DFT results

As3SbSn2Zn2 in C2 was studied in PET-MAD-S 1.6 (machine-learned potential), where its energy of formation equals -0.2 eV/atom.